Pu4PI5 (C2/m)
functional: r2SCAN+U
centre of gravity of the occupied I 5p states with respect to the Fermi energy: -4.37 eV

In3Te4 (R-3m)
functional: r2SCAN+rVV10
centre of gravity of the occupied Te 5p states with respect to the Fermi energy: -2.75 eV

UMo6S8 (R-3)
functional: DFT (r2SCAN)
centre of gravity of the occupied S 3p states with respect to the Fermi energy: -4.04 eV

Sn4BiSbTe2 (P2/m)
functional: r2SCAN+rVV10
centre of gravity of the occupied Te 5s states with respect to the Fermi energy: -11.49 eV
Te 5p orbital occupancy per atom: 4.2
centre of gravity of the occupied Te 5p states with respect to the Fermi energy: -3.08 eV

Ag4SnSe4 (Cmcm)
functional: r2SCAN+rVV10
centre of gravity of the occupied Se 4p states with respect to the Fermi energy: -3.11 eV

Zr4InC2P (P-6m2)
functional: DFT (r2SCAN)
centre of gravity of the occupied C 2p states with respect to the Fermi energy: -2.96 eV
P 3p orbital occupancy per atom: 3.8
centre of gravity of the occupied P 3p states with respect to the Fermi energy: -2.84 eV

La2MnSb4 (P-4m2)
functional: r2SCAN+rVV10
centre of gravity of the occupied Sb 5s states with respect to the Fermi energy: -9.12 eV
Sb 5p orbital occupancy per atom: 3.6
centre of gravity of the occupied Sb 5p states with respect to the Fermi energy: -2.36 eV

Y6C3TeS2 (C2/m)
functional: DFT (r2SCAN)
centre of gravity of the occupied Te 5p states with respect to the Fermi energy: -3.12 eV
S 3p orbital occupancy per atom: 4.8
centre of gravity of the occupied S 3p states with respect to the Fermi energy: -3.63 eV

Na2MnScTe4 (P2/m)
functional: r2SCAN+rVV10
centre of gravity of the occupied Te 5p states with respect to the Fermi energy: -2.32 eV

Y6PtSe3S2 (C2/m)
functional: DFT (r2SCAN)
centre of gravity of the occupied S 3p states with respect to the Fermi energy: -5.45 eV

Y2Mn2Ge2C (C2/m)
functional: DFT (r2SCAN)
centre of gravity of the occupied Ge 4p states with respect to the Fermi energy: -3.12 eV
C 2p orbital occupancy per atom: 3.4
centre of gravity of the occupied C 2p states with respect to the Fermi energy: -3.26 eV

La6SbAs2Te3 (C2/m)
functional: r2SCAN+rVV10
centre of gravity of the occupied Sb 5p states with respect to the Fermi energy: -2.37 eV
As 4s orbital occupancy per atom: 1.5
centre of gravity of the occupied As 4s states with respect to the Fermi energy: -10.60 eV
As 4p orbital occupancy per atom: 3.8
centre of gravity of the occupied As 4p states with respect to the Fermi energy: -2.63 eV
Te 5s orbital occupancy per atom: 1.6

Cu3Ga7Se12 (Cm)
functional: DFT (r2SCAN)
centre of gravity of the occupied Se 4p states with respect to the Fermi energy: -4.21 eV

Zr3CTe3 (P21/m)
functional: DFT (r2SCAN)
centre of gravity of the occupied Te 5p states with respect to the Fermi energy: -2.85 eV

Y6BiP2S3 (C2/m)
functional: DFT (r2SCAN)
centre of gravity of the occupied P 3p states with respect to the Fermi energy: -3.42 eV
S 3p orbital occupancy per atom: 4.7
centre of gravity of the occupied S 3p states with respect to the Fermi energy: -5.17 eV

PuIBr (C2/m)
functional: r2SCAN+rVV10
centre of gravity of the occupied Br 4p states with respect to the Fermi energy: -5.08 eV

La5MgTe8 (I-4)
functional: r2SCAN+rVV10
centre of gravity of the occupied Te 5p states with respect to the Fermi energy: -3.74 eV

Ag2GeP2 (I-42d)
functional: DFT (r2SCAN)
centre of gravity of the occupied P 3p states with respect to the Fermi energy: -3.90 eV

La8As3Se5 (R-3m)
functional: r2SCAN+rVV10
centre of gravity of the occupied As 4p states with respect to the Fermi energy: -2.68 eV
Se 4p orbital occupancy per atom: 4.5
centre of gravity of the occupied Se 4p states with respect to the Fermi energy: -4.30 eV

La3As2Se (Immm)
functional: r2SCAN+rVV10
centre of gravity of the occupied As 4p states with respect to the Fermi energy: -2.49 eV
Se 4p orbital occupancy per atom: 4.5
centre of gravity of the occupied Se 4p states with respect to the Fermi energy: -4.12 eV

La4SiPS2 (P2/m)
functional: r2SCAN+rVV10
centre of gravity of the occupied P 3p states with respect to the Fermi energy: -2.39 eV
S 3p orbital occupancy per atom: 4.6
centre of gravity of the occupied S 3p states with respect to the Fermi energy: -4.15 eV

La2ZnBi4 (P-4m2)
functional: r2SCAN+rVV10
centre of gravity of the occupied Bi 6s states with respect to the Fermi energy: -10.76 eV
Bi 6p orbital occupancy per atom: 3.5
centre of gravity of the occupied Bi 6p states with respect to the Fermi energy: -2.27 eV

La4Sb2PS (P2/m)
functional: r2SCAN+rVV10
centre of gravity of the occupied Sb 5p states with respect to the Fermi energy: -2.08 eV
P 3p orbital occupancy per atom: 3.8
centre of gravity of the occupied P 3p states with respect to the Fermi energy: -2.55 eV
S 3p orbital occupancy per atom: 4.6
centre of gravity of the occupied S 3p states with respect to the Fermi energy: -4.32 eV

Sc5AsS5 (C2/m)
functional: DFT (r2SCAN)
centre of gravity of the occupied S 3p states with respect to the Fermi energy: -4.56 eV

Y3Bi2As (P-3m1)
functional: r2SCAN+rVV10
centre of gravity of the occupied As 4s states with respect to the Fermi energy: -10.78 eV
As 4p orbital occupancy per atom: 4.0
centre of gravity of the occupied As 4p states with respect to the Fermi energy: -2.77 eV

Zr4GaC3 (P63/mmc)
functional: DFT (r2SCAN)
centre of gravity of the occupied C 2p states with respect to the Fermi energy: -2.90 eV

Hg2SnS (P21/m)
functional: r2SCAN+rVV10
centre of gravity of the occupied S 3p states with respect to the Fermi energy: -3.67 eV

Ba4GeBi4 (P42/nmc)
functional: r2SCAN+rVV10
centre of gravity of the occupied Bi 6s states with respect to the Fermi energy: -10.22 eV
Bi 6p orbital occupancy per atom: 4.4
centre of gravity of the occupied Bi 6p states with respect to the Fermi energy: -1.45 eV

PaTe2Cl2 (C2/m)
functional: r2SCAN+rVV10
centre of gravity of the occupied Te 5p states with respect to the Fermi energy: -2.68 eV
Cl 3p orbital occupancy per atom: 5.2
centre of gravity of the occupied Cl 3p states with respect to the Fermi energy: -4.87 eV

Tb8CrTe13Cl (Cmc21)
functional: r2SCAN+rVV10
centre of gravity of the occupied Te 5p states with respect to the Fermi energy: -2.74 eV
Cl 3p orbital occupancy per atom: 5.4
centre of gravity of the occupied Cl 3p states with respect to the Fermi energy: -5.49 eV

Ba2LaS3 (C2/m)
functional: r2SCAN+rVV10
centre of gravity of the occupied S 3p states with respect to the Fermi energy: -4.05 eV

Y8Te3Se3S (R-3m)
functional: r2SCAN+rVV10
centre of gravity of the occupied Se 4p states with respect to the Fermi energy: -5.42 eV
S 3p orbital occupancy per atom: 4.5
centre of gravity of the occupied S 3p states with respect to the Fermi energy: -5.77 eV